{"formula": "RbAuTe", "sg": "No. 194", "xc": "DFT (PBEsol)", "lowest zone-centre optic mode frequency (negative when imaginary) [cm-1]": 28.96}
{"formula": "FrMnBr₃", "sg": "No. 194", "xc": "DD-PBE0", "remark": "not the ground state", "net spin moment [μ_B/atom]": 1.00}
{"formula": "PdFeOTe", "sg": "No. 129", "case": "uniaxial strain ∥ [110]: -1.5%, transverse dimensions constant", "xc": "PBEsol+SOC", "net spin moment [μ_B/atom]": 0.76}
{"formula": "ordered Sn₀.₁₂₅Si₀.₈₇₅", "sg": "No. 38", "xc": "DFT (PBEsol)", "remark": "doubtful: the gap is so narrow that the bands may be crossed or inverted", "calculated smallest direct gap [eV]": 0.234}
{"formula": "Pt₅Zn", "sg": "No. 123", "xc": "DFT (PBEsol)", "elastic stiffness constant C33 [GPa]": 314.2, "elastic stiffness constant C44 [GPa]": 79.79, "intraband plasma frequency ω_p (isotropic average) [eV]": 6.421, "in-plane Drude plasma frequency [eV]": 7.122, "bare c-axis plasma frequency ω_p,c [eV]": 4.716, "direction-averaged ρλ [10⁻¹⁶ Ω m²]": 6.312}
{"formula": "Ti₃In", "sg": "No. 69", "xc": "HISS", "remark": "doubtful: the average over energy may be far from the value at the Fermi level itself, and can even change the other way", "electronic density of states near the Fermi level (within about 0.4 eV) [states/eV per atom]": 0.588}
{"formula": "Os₂O₅", "sg": "No. 12", "xc": "PET-OMat-S (machine-learned potential)", "cell volume per atom [A^3/atom]": 13.4}
{"formula": "Cs2PbSeSO8", "sg": "R3m", "xc": "evGW0@PBEsol", "calculated band gap [eV]": 6.40}
{"formula": "Mo₆As₅P", "sg": "No. 189", "xc": "MACE-MPA-0 (machine-learned potential)", "E_f [eV/atom]": -0.28}
{"formula": "CdPbSe2", "sg": "Pmc21", "xc": "r2SCAN meta-GGA", "remark": "without LO-TO splitting", "highest phonon wavenumber at q = 0 (without LO–TO splitting) [cm-1]": 190}
{"formula": "YInNb₂O₈", "sg": "No. 3", "xc": "r2SCAN meta-GGA", "cell volume per atom [A^3/atom]": 12.4}
{"formula": "orthorhombic NiGe", "sg": "Pnma", "case": "+1.6% biaxial strain in the (010) plane", "xc": "r2SCAN meta-GGA", "remark": "without LO-TO splitting", "highest phonon wavenumber at q = 0 (without LO–TO splitting) [cm-1]": 271}